DFT results

formula	space group	case	method	remark	isotropic hyperfine constant a(²⁹Si) [MHz]	silicon-29 dipolar hyperfine coupling constant (A∥ − A$_{iso}$)/2 [MHz]
3C-SiC	-	C-on-Si antisite defect neighboring a Si-site vacancy (C$_{Si}$–V$_{Si}$), 3C polytype, charge -1, spin 3/2, about Cs symmetry, nucleus: Si with 4 C at 1.83 to 1.91 Å, 5.13 Å from the atom with the most spin	HSE06	the isotropic part lacks core polarization	8.55	0.11
Si-I	-	Bi–vacancy pair (Bi$_{Si}$–V$_{Si}$), charge -1, spin 1, about C3v symmetry, nucleus: Si with 3 Si at 2.34 Å and 1 Bi at 2.71 Å, 4.51 Å from the atom with the most spin, mean of 3 alike	DD-PBE0 on HSE06 geometries	the isotropic part lacks core polarization	-12.6	-3.26
alpha-quartz SiO$_2$	-	Ge replacing Si neighboring Hf replacing Si (Ge$_{Si}$–Hf$_{Si}$), charge -1, spin 1/2, about C1 symmetry, nucleus: Si with 4 O at 1.59 to 1.63 Å, 3.08 Å from the atom with the most spin	PBEsol on HSE06 geometries	a lower, rearranged state exists; the isotropic part lacks core polarization	-13.6	-0.88
beta-Si$_3$N$_4$	-	Hf replacing Si neighboring a Si-on-N antisite defect (Hf$_{Si}$–Si$_{N}$), charge -2, spin 1/2, on the N site with 3 Si at a mean 1.74 Å, about C1 symmetry, nucleus: Si with 3 N at 1.75 to 1.87 Å and 1 Si at 2.46 Å, 2.46 Å from the atom with the most spin	DD-PBE0 on HSE06 geometries	the isotropic part lacks core polarization	8.57	-0.95
zinc-blende SiGe	F-43m	Cd on Si's site, an ordered alloy, charge -1, spin 1/2, about Cs symmetry, nucleus: Si with 4 Ge at 2.38 to 2.41 Å, 6.24 Å from the atom with the most spin	HSE06	sensitive to the k-mesh; the isotropic part lacks core polarization	-7.82	-3.07
HfSiO$_4$	I4$_1$/amd	La replacing Hf neighboring Ti replacing Hf (La$_{Hf}$–Ti$_{Hf}$), charge +1, spin 1, about C1 symmetry, nucleus: Si with 4 O at 1.60 to 1.64 Å, 1.64 Å from the atom with the most spin	DD-PBE0 on HSE06 geometries	the isotropic part lacks core polarization	13.6	-0.57